Simulation summary

DFT (PBEsol) predicts that Sc6As2SeS (space group Pm, no. 6) has an average DOS within approximately ±0.4 eV of the Fermi level of 0.724 states/eV per atom and a mixing energy relative to Sc3AsSe and Sc3AsS in the P21/m structure of 4.611 meV per atom.

r2SCAN meta-GGA gives lithium incorporated on the zinc sublattice (Li_Zn) in HfPdZn4 (space group P6/mmm, no. 191) (1-in-24 replacement) an average DOS within approximately ±0.4 eV of the Fermi level of 0.317 states/eV per atom.

DFT-LDA predicts that antimony incorporated on the tin sublattice (Sb_Sn) (site 1 of 3) in La2Pd3ZnSn4 (space group C222, no. 21) (1-in-12 replacement) has an average DOS within approximately ±0.4 eV of the Fermi level of 0.455 states/eV per atom.

DFT (PBEsol) gives a neutral molybdenum-on-vanadium antisite defect (Mo_V) in Ta2V3Mo (space group R-3m, no. 166) (supercell size: 24 atoms) an average DOS within approximately ±0.4 eV of the Fermi level of 0.627 states/eV per atom.

BEEF-vdW gives lithium incorporated on the zinc sublattice (Li_Zn) in MgAgZn (space group P-6m2, no. 187) (1-in-12 replacement) an average DOS within approximately ±0.4 eV of the Fermi level of 0.280 states/eV per atom.

HSE12s gives nitrogen incorporated on the carbon sublattice (N_C) (next to 3 Mo and 1 Ta) in TaMoSiC3 (space group P3m1, no. 156) (1-in-12 replacement) (remark: doubtful: the average over energy may be far from the value at the Fermi level itself, and can even change the other way) an average DOS within approximately ±0.4 eV of the Fermi level of 0.298 states/eV per atom.

DFT (PBEsol) gives Ba2ScTiO6 (space group Fm-3m, no. 225) an average DOS within approximately ±0.4 eV of the Fermi level of 0.650 states/eV per atom, an electron spin polarization in an energy window around EF of -24.78 %, a G_Hill of 83.24 GPa, an E_VRH of 211.0 GPa, a C11 of 275.6 GPa and a C12 of 88.93 GPa.

DFT (PBEsol) predicts that Sc10TaGe5 (space group Amm2, no. 38) (far configuration) has an average DOS within approximately ±0.4 eV of the Fermi level of 0.801 states/eV per atom and a pair interaction energy (negative = attractive) of 0.129 eV.

HSE06 hybrid DFT predicts that W2Fe3Si (space group P63/mmc, no. 194) has an average DOS within approximately ±0.4 eV of the Fermi level of 0.206 states/eV per atom, an electron spin polarization in an energy window around EF of 6.10 % and a largest on-site spin moment of 2.810 μB.

HSE06 hybrid DFT predicts that aluminum incorporated on the silicon sublattice (Al_Si) (next to 8 Mo and 2 Si) in tetragonal Mo5Si3 (1-in-18 replacement) has an average DOS within approximately ±0.4 eV of the Fermi level of 0.463 states/eV per atom.

PBEsol+D3(BJ)-ATM gives a neutral bismuth vacancy (V_Bi) in UBiTe (space group P4/nmm, no. 129) (supercell size: 24 atoms) an average DOS within approximately ±0.4 eV of the Fermi level of 2.314 states/eV per atom, an electron spin polarization in an energy window around EF of 87.86 %, a cell spin magnetic moment of 21.33 μB and a largest on-site spin moment of 2.386 μB.

DFT (PBEsol) predicts that a neutral oxygen vacancy (V_O) (site 3 of 4) in Ba2Ti5O9 (space group P4/mmm, no. 123) (supercell size: 32 atoms) has an average DOS within approximately ±0.4 eV of the Fermi level of 0.367 states/eV per atom.

HSE06 hybrid DFT gives MgAu6 (space group P4/mmm, no. 123) an average DOS within approximately ±0.4 eV of the Fermi level of 0.238 states/eV per atom.

r2SCAN meta-GGA predicts that iron incorporated on the manganese sublattice (Fe_Mn) in MnPt7 (space group I4/mmm, no. 139) (1-in-4 replacement) has an average DOS within approximately ±0.4 eV of the Fermi level of 1.019 states/eV per atom and a largest on-site spin moment of 4.292 μB.

DFT (PBEsol) predicts that chlorine incorporated on the phosphorus sublattice (Cl_P) in Ni3P (space group P1, no. 1) (1-in-8 replacement) has an average DOS within approximately ±0.4 eV of the Fermi level of 0.705 states/eV per atom.

r2SCAN meta-GGA gives HfRhPtAl (space group I-4m2) an average DOS within approximately ±0.4 eV of the Fermi level of 0.286 states/eV per atom.

r2SCAN+D3(BJ) predicts that Nb2Te (space group P4/nmm, no. 129) has an average DOS within approximately ±0.4 eV of the Fermi level of 0.623 states/eV per atom.

DFT (PBEsol) predicts that a neutral iron vacancy (V_Fe) in Mn2FeInN (space group P4/mmm, no. 123) (supercell size: 30 atoms) (remark: doubtful: it relaxed to a cell whose proportions differ from the given one's by over 8%) has an average DOS within approximately ±0.4 eV of the Fermi level of 0.885 states/eV per atom, an electron spin polarization in an energy window around EF of -10.45 %, a cell spin magnetic moment of 17.26 μB and a largest on-site spin moment of 1.628 μB.

DFT (PBEsol) predicts that Hg substituting for Ga (12-fold site) in Ca3Zn2Ga9 (space group C2/m) (1 in 18) has an average DOS within approximately ±0.4 eV of the Fermi level of 0.329 states/eV per atom.

DFT (PBEsol) predicts that a neutral palladium vacancy (V_Pd) (site 1 of 4) in Ca2MnPd9 (space group P4/mmm, no. 123) (supercell size: 24 atoms) has an average DOS within approximately ±0.4 eV of the Fermi level of 0.805 states/eV per atom, an electron spin polarization in an energy window around EF of 5.06 %, a cell spin magnetic moment of 8.761 μB and a largest on-site spin moment of 3.839 μB.

r2SCAN meta-GGA gives lithium incorporated on the silver sublattice (Li_Ag) (site 2 of 5) in Pd4Ag5Sn3 (space group P3m1, no. 156) (1-in-20 replacement) an average DOS within approximately ±0.4 eV of the Fermi level of 0.349 states/eV per atom.

r2SCAN meta-GGA gives a neutral Sr vacancy (16-fold site) in Sr2Pd5P2 (space group P4/mmm) (36-atom cell) an average DOS within approximately ±0.4 eV of the Fermi level of 0.407 states/eV per atom.

r2SCAN meta-GGA predicts that hafnium incorporated on the niobium sublattice (Hf_Nb) (site 2 of 5) in Nb5CrCN5 (space group Pm, no. 6) (1-in-10 replacement) (remark: not the ground state) has an average DOS within approximately ±0.4 eV of the Fermi level of 0.370 states/eV per atom, an electron spin polarization in an energy window around EF of 4.38 % and a largest on-site spin moment of 2.776 μB.

mBEEF predicts that a neutral Mg vacancy (8-fold site) in Mg10LaPd2 (space group P-1) (26-atom cell) has an average DOS within approximately ±0.4 eV of the Fermi level of 0.486 states/eV per atom.

rVV10 gives a neutral native hafnium interstitial (Hf_i) in Hf3PtSe8 (space group P-3m1, no. 164) (supercell size: 36 atoms) an average DOS within approximately ±0.4 eV of the Fermi level of 0.276 states/eV per atom.

r2SCAN meta-GGA predicts that a neutral scandium vacancy (V_Sc) in Sc2Zn2Sn (space group P4/mbm, no. 127) (supercell size: 30 atoms) has an average DOS within approximately ±0.4 eV of the Fermi level of 0.534 states/eV per atom.

DFT (PBEsol) predicts that a neutral Pd vacancy (10-fold site) in Pd3Pb2Te2 (space group Pmmn) (28-atom cell) has an average DOS within approximately ±0.4 eV of the Fermi level of 0.339 states/eV per atom.

r2SCAN meta-GGA predicts that NbS (space group P3m1, no. 156) has an average DOS within approximately ±0.4 eV of the Fermi level of 0.542 states/eV per atom.

r2SCAN+rVV10 predicts that cobalt incorporated on the platinum sublattice (Co_Pt) (site 3 of 4) in WPt9In2 (space group P4/mmm, no. 123) (1-in-18 replacement) has an average DOS within approximately ±0.4 eV of the Fermi level of 0.484 states/eV per atom, an electron spin polarization in an energy window around EF of -13.57 % and a largest on-site spin moment of 1.978 μB.

r2SCAN+SOC gives indium incorporated on the zinc sublattice (In_Zn) in BaMgZn2Al2 (space group P-3m1, no. 164) (1-in-8 replacement) an average DOS within approximately ±0.4 eV of the Fermi level of 0.439 states/eV per atom.

HSE12s predicts that a neutral native tin interstitial (Sn_i) in Cu6SnO8 (space group Fm-3m, no. 225) (supercell size: 30 atoms) (remark: doubtful: the run may have ended in a false, metastable or unconverged electronic or spin state) has an average DOS within approximately ±0.4 eV of the Fermi level of 0.352 states/eV per atom.

HISS predicts that rocksalt ScSe has an average DOS within approximately ±0.4 eV of the Fermi level of 0.476 states/eV per atom.